Simulation summary

When Cs2SiSe3 (space group C2/m) is calculated with DFT (PBEsol), the mass density is 4.06 g/cc and the E_compound − E_competing phases is -29 meV per atom. When RbRuF4 (space group Amm2) is calculated with r2SCAN meta-GGA, the mass density is 4.39 g/cc, the E_compound − E_competing phases is 84 meV per atom and the atomisation energy per atom is 4.05 eV atom⁻¹.